Computed values

formula, system, theory, r_min(Ti–Si) measured from the solute [Å], r_min(Ti–Mo) measured from the solute [Å], Bader charge of the titanium solute [e], Hirshfeld magnetic moment of the Ti solute [Bohr magnetons], Voronoi cell volume of the Ti solute [Å³]
Ti substituting for Si at the (103)[010] symmetric tilt grain boundary in C11b MoSi2, "most stable site, one solute atom per 0.99 nm²", r2SCAN, 2.58, 2.66, 1.27, 0.00, 14.0